Computed values

formula & space group & case & functional & remark & result \\
\hline
Sc8Ru2ZnCd & I4/mmm & - & PET-OMat-S (machine-learned potential) & without LO-TO splitting & highest-frequency Γ mode without LO–TO splitting 273 cm-1 \\
SbInPAs & R3m, rhombohedral & pressure: 2 GPa & HSE06 hybrid DFT & - & calculated band gap 0.00 eV \\
Ba2SrRu3O9 & R-3m & at 1.5 GPa & DFT-LDA & - & near-Fermi-level density of states (DOS, window half-width ≈ 0.4 eV) 0.593 states/eV per atom \\
ordered Hg$_{0.5}$Cd$_{0.5}$S$_{0.75}$Te$_{0.25}$ & Cm, monoclinic & - & WC & - & calculated band gap 0.00 eV \\